At the r²SCAN level, MgNi₂H₃ (Cmce, no. 64) shows an interband imaginary permittivity ε″ at 0.5 eV of 8.7, an interband imaginary permittivity ε″ at 0.75 eV of 7.3, an interband imaginary permittivity ε″ at 1 eV of 7.8, an interband imaginary permittivity ε″ at 1.25 eV of 6.7, an interband imaginary permittivity ε″ at 1.5 eV of 6.0 and an interband imaginary permittivity ε″ at 2 eV of 5.4.
According to r²SCAN+rVV10, AuInS2 (Pccm) has a mean Au Bader volume of 27.3 Å³, a mean In Bader volume of 17.3 Å³ and a mean S Bader volume of 25.3 Å³.